DFT results

HfIr3 in Pm-3m
functional: DFT-LDA
DOS near EF (about ±0.4 eV): 0.750 states/eV per atom